DFT results

1. ordered Cd0.8Mg0.2S0.6Te0.4 in Cm: r²SCAN crystal density 4.791 g/cc, ⟨dNN⟩ 2.574 angstrom, lattice parameter a 14.36 angstrom, b-axis length 4.340 angstrom, c lattice constant 10.60 angstrom, angle β between the conventional lattice vectors a and c 120.0 °
2. MoTa2S2Se4 in P3m1: r2SCAN+D3(BJ) crystal density 7.269 g/cc, ⟨dNN⟩ 2.531 angstrom, lattice parameter a 3.357 angstrom, c lattice constant 19.61 angstrom, average distance from the Mo site to its 6 nearest neighbors 2.450 angstrom
3. KSbF6 in Fm-3m, +0.5% uniaxial strain along [001]: GGA-PBEsol crystal density 2.453 g/cc, ⟨dNN⟩ 1.995 angstrom, minimum first-shell distance around F 1.906 angstrom, distance from fluorine to the furthest atom in its first coordination sphere 1.907 angstrom, mean transverse strain ε_trans -0.036 %; vs observed: unstrained KSbF6 (cubic, Ia-3): density 3.457 g/cm³
4. SnCo4U in F-43m: GGA-PBEsol crystal density 12.20 g/cc, ⟨dNN⟩ 2.542 angstrom, lattice parameter a 6.859 angstrom, average distance from the Co site to its 6 nearest neighbors 2.425 angstrom
5. Al7As3Bi4 in R3m: r²SCAN crystal density 5.309 g/cc, ⟨dNN⟩ 2.580 angstrom, lattice parameter a 4.285 angstrom, c lattice constant 73.75 angstrom, average distance from the Bi site to its 4 nearest neighbors 2.692 angstrom
6. CuPTe3 in P42/mnm: GGA-PBEsol crystal density 6.014 g/cc, ⟨dNN⟩ 2.534 angstrom, lattice parameter a 5.611 angstrom, c lattice constant 16.74 angstrom, average distance from the Te site to its first coordination shell 2.566 angstrom
7. VW3Se6Te2 in P-6m2: r2SCAN+D3(BJ) crystal density 8.519 g/cc, ⟨dNN⟩ 2.569 angstrom, lattice parameter a 3.355 angstrom, c lattice constant 26.63 angstrom, average distance from the V site to its 6 nearest neighbors 2.652 angstrom
8. Sn3MgO4 in I4mm: r2SCAN+D3(BJ) crystal density 5.485 g/cc, ⟨dNN⟩ 2.071 angstrom, lattice parameter a 5.373 angstrom, c lattice constant 9.321 angstrom, average distance from the Mg site to its 4 nearest neighbors 1.993 angstrom
9. CuPS2 in R3m: GGA-PBEsol crystal density 3.640 g/cc, ⟨dNN⟩ 2.190 angstrom, lattice parameter a 3.980 angstrom, c lattice constant 15.82 angstrom, average distance from the P site to its 4 nearest neighbors 2.274 angstrom
10. NbScSr2O6 in I4/m: r²SCAN crystal density 5.165 g/cc, ⟨dNN⟩ 2.123 angstrom, lattice parameter a 5.674 angstrom, c lattice constant 8.172 angstrom, average distance from the Sc site to its 6 nearest neighbors 2.096 angstrom
11. Au2SiTe3 in Cm: GGA-PBEsol crystal density 7.610 g/cc, ⟨dNN⟩ 2.609 angstrom, lattice parameter a 7.859 angstrom, b-axis length 12.83 angstrom, c lattice constant 7.506 angstrom, angle β between the conventional lattice vectors a and c 111.9 °
12. Au3YO6 in C2/m: r²SCAN crystal density 9.117 g/cc, ⟨dNN⟩ 2.021 angstrom, lattice parameter a 10.04 angstrom, b-axis length 6.875 angstrom, c lattice constant 4.102 angstrom, angle β between the conventional lattice vectors a and c 93.43 °
13. TaTiSi in I4/mmm: r²SCAN crystal density 8.584 g/cc, ⟨dNN⟩ 2.611 angstrom, lattice parameter a 3.763 angstrom, c lattice constant 14.04 angstrom, average distance from the Ti site to its 5 nearest neighbors 2.682 angstrom
14. IrFe6W in P4/mmm: GGA-PBEsol crystal density 12.29 g/cc, ⟨dNN⟩ 2.496 angstrom, lattice parameter a 4.051 angstrom, c lattice constant 5.857 angstrom, average distance from the W site to its 8 nearest neighbors 2.492 angstrom
15. Cs2In3I2Br3 in C2/m: HSE crystal density 4.010 g/cc, ⟨dNN⟩ 3.397 angstrom, lattice parameter a 18.06 angstrom, b-axis length 4.919 angstrom, c lattice constant 12.75 angstrom, angle β between the conventional lattice vectors a and c 126.2 °
16. VZrHfSe6 in P3m1: GGA-PBEsol crystal density 6.611 g/cc, ⟨dNN⟩ 2.677 angstrom, lattice parameter a 4.162 angstrom, c lattice constant 13.30 angstrom, average distance from the V site to its 6 nearest neighbors 2.589 angstrom